Formula, Symmetry, Case, Theory, min. optical phonon freq. at Γ (imag. as negative) [cm^-1]
hexagonal SnKPBr₂, P6̄m2, -, PET-MAD-S 1.6 (machine-learned potential), -213.5
rhombohedral TaKO₃, R3̄, -, PBE, 95.08
ScBN2, R3m, -, PET-OMat-S (machine-learned potential), -109.0
PtSe₂, -, "isolated sheet, on the lattice of PtS2", PET-MAD-S 1.6+D3(BJ) (machine-learned potential), 160.3